Calculated properties

PW91 predicts that orthorhombic Lu1 Nb1 O4 (space group Cmmm) has a computed smallest direct gap of 2.384 eV.